Q: What does rev-vdW-DF2 give for the CoSi2(331) surface (space group Fm-3m) (outer planes as cut: Si/Co/Si/Si at depths of 0.0/0.3/0.6/1.2 Å) (remark: not checked against measurements)?
A: The surface energy per unit area is 1.84 J m-2.

Task: estimate the ωB97M-V/SMD//B3LYP-D4 result for the third intermediate in the aqueous cleavage of the Si-Si bond of SiF3-SiH3 (a cluster model of silicon) by OH⁻ (3 further explicit waters, etchant at 1 mol/L, associative path; at this point: with the bond broken and a new group on the center).
Answer: net atomic charge of the silicon centre from intrinsic atomic orbitals 2.12 e, IAO charge q(Si) of the leaving atom -0.29 e and Si-O Wiberg bond order (new bond) 0.89

Task: estimate the RPBE on rescaled r²SCAN geometries result for B trapped at a vacancy of Ni in Ni3Si (space group Pm-3m) (B next to 8 Ni and 4 Si) (remark: not checked against measurements).
Answer: vacancy trapping energy of interstitial boron neglecting zero-point energy (positive when trapping is favorable) 1.17 eV and energy released when the vacancy captures an interstitial B atom (positive if exothermic, with r²SCAN zero-point correction) 1.26 eV

Task: estimate the transition-state theory on r²SCAN+rVV10 result for the reaction PH3(g) + H* → PH2* + H2(g) (exchange with a surface group; the two bonds swap partners) at a surface Ge atom on H-covered Ge(110) (1.36 nm² cell) (remark: not checked against measurements).
Answer: log₁₀ of the rate of crossing the barrier from the gas, per free site, in s⁻¹, at p = 1 Torr and T = 300 °C -14.0, log₁₀ of the rate of crossing the barrier from the gas, per free site, in s⁻¹, at p = 1 Torr and T = 400 °C -11.4 and log₁₀ of the rate of crossing the barrier from the gas, per free site, in s⁻¹, at p = 1 Torr and T = 500 °C -9.5

Q: What does transition-state theory on optB88-vdW//r²SCAN+rVV10 give for the reaction O-H* + MoF6 → O-MoF5* + HF on Cu2O(100) slab with 5.6 bridge-bonded OH per nm² (native Cu oxide model) (1.43 nm² supercell, gas pressure 10 Pa) (remark: not checked against measurements; a structure isn't fully relaxed)?
A: The E_A (Arrhenius) for volatile product desorption at 250 °C is 0.50 eV and the log10 of the rate coefficient for desorption of the gaseous product in s⁻¹ at 250 °C is 10.1.

Q: What does DFT-r2SCAN give for a magnesium-on-hafnium substitution in monoclinic HfO2 (lowest-energy configuration for each charge state) (remark: not checked against measurements)?
A: The relaxation volume at charge -2, Fermi level at the top of the valence band is 2.8 Å³, the relaxation volume ΔV_rel of the -2 charge state, Fermi energy at the conduction band edge is 1.0 Å³, the strain derivative of the defect formation energy, dE_f/dε, for biaxial tension in the (001) plane, q = -2, E_F at the VBM is -50 meV/% and the strain sensitivity of the charged-state formation energy at the VBM, q = -2, uniaxial tensile stress along [100], signed per unit tensile strain is -89 meV/%.

Q: What does RPBE on rescaled r²SCAN geometries give for O trapped at a vacancy of C in TaC (space group Fm-3m) (O next to 6 Ta) (remark: not checked against measurements)?
A: The vacancy trapping energy of interstitial oxygen neglecting zero-point energy (positive when trapping is favorable) is 4.69 eV and the energy released when the vacancy captures an interstitial O atom (positive if exothermic, with r²SCAN zero-point correction) is 4.76 eV.

Task: estimate the PW6B95-D3(BJ)//ωB97X-D3(BJ) result for the product complex of the gas-phase abstraction Ni(dmap)2 + OH → Ni(CH3N(CH3)CH2C(CH3)O)(dmap) + H2O (doublet; dmap: 1-dimethylamino-2-propoxide) (remark: not checked against measurements).
Answer: enthalpy relative to the separated reactants at 298 K -210.6 kJ mol⁻¹

Q: What does RPBE//rev-vdW-DF2 give for the decomposition of surface-bound CHCO to surface-bound CCO and hydrogen adatom on Cu(111) (remark: not checked against measurements)?
A: The reaction energy with each species adsorbed separately is 0.02 eV.

Task: estimate the B3LYP-D4/C-PCM with no outer waters result for aqueous [Ni(NH3)3(H2O)3]²⁺ (octahedral, triplet).
Answer: highest harmonic frequency 3830 1/cm

Q: What does PBE0-D3(BJ)//ωB97X-D3(BJ) give for the gas-phase dissociative ionization e⁻ + Hf(MeCp)(NMe2)3 → Hf(NMe2)3⁺ + MeCp + 2 e⁻ (remark: not checked against measurements)?
A: The thermochemical threshold at 0 K is 9.40 eV.

Q: What does optB88-vdW//r²SCAN+rVV10 give for the reaction H2 → H* + H* (with one H going to the surface's O) on Ru(0001)-(2×2)-O (0.25 ML, hcp sites) (slab cell with a surface area of 1.01 nm²) (remark: not checked against measurements)?
A: The ΔE_rxn (separated reactants → adsorbed products, surface annealed) is -0.24 eV.

Q: What does a collision-limit estimate on CCSD(T)//PBE0-D3(BJ) give for the gas-phase reaction Rh(acac)(chd) → Rh(acac) + chd (acac: acetylacetonato, chd: 1,3-cyclohexadiene) (remark: not checked against measurements; a ground state's spin is unsure)?
A: The log10 of an upper bound on the high-pressure rate constant in s⁻¹ at 200 °C is -16.9, the log10 of an upper bound on the high-pressure rate constant in s⁻¹ at 300 °C is -10.4 and the log10 of an upper bound on the high-pressure rate constant in s⁻¹ at 400 °C is -5.9.

Q: What does DFT (LDA) give for monoclinic Hf0.5Zr0.5O2 of space group P21/c doped with Al at a 3.12% cation-site fraction and F at a 1.56% anion-site fraction (zero external stress, random alloy modelled by one Zr16Hf15AlO63F SQS)?
A: The average low-frequency dielectric constant at constant strain is 18.2, the lowest eigenvalue of the clamped static dielectric tensor is 15.0, the intermediate principal component of the static permittivity tensor (clamped) is 19.2 and the highest principal static relative permittivity at constant strain is 20.6.

Task: estimate the LAK on r²SCAN geometries result for an In atom (neighbours O at 2.14, 2.14, 2.16, 2.22 and 2.25 Å; nearest metal In at 3.16 Å; 7.15 Å from the defect) at an O vacancy holding one H (charge 0; as H on metal; the missing O was bonded to 3 In and 1 Zn; nearest metals Zn at 1.6 Å, In at 2.1 Å, In at 2.2 Å, In at 3.6 Å and In at 3.6 Å) in a-InGaZnO (In:Ga:Zn = 4:1:1) (remark: not checked against measurements; a learned potential made the glass; the isotropic part lacks core polarization; this form is never the stable one in HSE06).
Answer: A_iso(¹¹⁵In) 34.4 MHz, smallest-magnitude principal value of the ¹¹⁵In hyperfine tensor 32.8 MHz, intermediate-magnitude principal value of the ¹¹⁵In hyperfine tensor 33.2 MHz and ¹¹⁵In hyperfine interaction along the principal axis of strongest coupling 37.3 MHz

Q: What does transition-state theory on optB88-vdW//r²SCAN+rVV10 give for the reaction APTES → SiC9H23NO3(H)* (in which the surface's O-H bond parts, with what it took from the surface in brackets; APTES = (3-aminopropyl)triethoxysilane) on amorphous SiO2 with 4.1 OH per 100 Å² of surface (1.45 nm² supercell, gas pressure 10 Pa) (remark: r2SCAN+rVV10 missed its lab check on sticking probabilities; no saddle was found; one patch of a glass that a learned potential made; the slab has a lower form)?
A: The log10 of the forward turnover frequency in s⁻¹ at 250 °C, neglecting the reverse reaction is 4.2.